First-principles data

crystal, case, theory, remark, E_max(proposed path) − E(gas-phase reactant) [eV]
the reaction MoO2Br2* → MoOBr2* + O* on Mo(321) precovered with 12.6 NH per nm², 1.11 nm² cell, r²SCAN+rVV10//rev-vdW-DF2, "the same calculation in rev-vdW-DF2 missed its lab check on clean surfaces' barriers; the barrier may be far too high, as the top wasn't joined to the reactant; no saddle, as the path falls straight to the products", -3.40